Computed values

When a V atom (in C4H13N2OV; bonded to 2 N and O, and to O of the surface) of the adsorbed product of the step O-V(NMe2)3* + H2O → O-V(NMe2)2(OH)* + HNMe2 (earlier: V(NMe2)4 binds at O-H and loses NMe2 as HNMe2) on silanol-terminated SiO2 (α-cristobalite, (101) face) with 4.9 single ≡Si–OH sites per nm² (θ = 0.61 nm⁻²) is calculated with r2SCAN ΔSCF on r2SCAN+rVV10 geometries (remark: not checked against measurements; the product may have lower forms; less sure, as electrons probably drifted into a level that the hole pulls down; about the mean of a spin-split line; less sure for a transition metal in a compound), the V 2p3/2 BE relative to that of V coordinated to O and 3 Cl in VOCl3 vapor is -3.62 eV and the final-state component of the V 2p3/2 core-level shift (CLS) vs. V bonded to O and 3 Cl in gas-phase VOCl3 is -1.01 eV.